Q: What does rev-vdW-DF2 give for a V_Ta× center (next to 3 Ge and 7 Si) in Ta₂W₂Ge₃Si₅ (Pm) (24 atoms per supercell)?
A: The mean density of states in a window of roughly ±0.4 eV centred on EF is 0.317 states/eV per atom.

Task: estimate the r²SCAN result for a (110) slab of FeCoB (Fmmm) (5.3-Å-thick slab).
Answer: E_vac − EF 4.15 eV

Task: estimate the GGA-PBE result for LuPtIn (P6̄2m).
Answer: heat of formation -0.95 eV per atom

Q: What does LDA give for an As_C center (site 1 of 3) in Ti₆C₅N (C2/m) (1 in every 15 substituted)?
A: The lattice parameter a is 5.272 Å, the lattice parameter b is 9.106 Å, the lattice parameter c is 5.262 Å, the mean dopant-site bond length (CN = 6) is 2.319 Å and the relative change in mean atomic volume is 3.634 %.

Task: estimate the GGA-PBE result for Ni2GaAs (Pmc21).
Answer: heat of formation -0.34 eV per atom

Task: estimate the GGA-PBE result for a (110) slab of InAl₂N₃ (Cmc2₁) (9.8-Å-thick slab).
Answer: ionization potential (IP) 5.38 eV

Task: estimate the GGA-PBE result for a (001) slab of V₂B₃ (Cmcm) (8.9-Å-thick slab).
Answer: E_vac − EF 4.70 eV

Q: What does PW91 give for a (110) slab of Au (13.0-Å-thick slab)?
A: The mean density of states in a window of roughly ±0.2 eV centred on EF is 0.274 states/eV per atom.

Task: estimate the AM05 result for a (110) slab of FeCo₂Ni₃ (P4mm) (5.2-Å-thick slab).
Answer: E_vac − EF 4.55 eV

Q: What does GGA-PBEsol give for a (100) slab of RbMnSb (P4/nmm) (4.6-Å-thick slab) (remark: not the ground state)?
A: The nearest-neighbor distance averaged over all atoms is 2.921 Å, the distance between the top and bottom atomic planes of the slab is 3.394 Å and the shortest interatomic distance d_min is 2.610 Å.

Q: What does GGA-PBEsol give for WTeO₆ (R3̄)?
A: The lattice parameter a is 5.087 Å, the lattice parameter c is 13.14 Å, the D_calc is 6.894 g/cc, the nearest-neighbor distance averaged over all atoms is 1.902 Å and the shortest interatomic distance d_min is 1.900 Å.

Task: estimate the GGA-PBE result for Pb₃SSeTe (P3m1) (remark: doubtful).
Answer: direction-averaged hole mass mh (harmonic mean) 0.104 m0